Computed values

[rev-vdW-DF2] TiV8Mo3 (P3m1): DOS within ~0.4 eV of E_F = 0.863 states/eV per atom